DFT results

| formula | space group | theory | remark | average band velocity magnitude at EF [10⁵ m/s] |
|---|---|---|---|---|
| YAgCuSn | F-43m | DFT (LDA) | doubtful | 8.812 |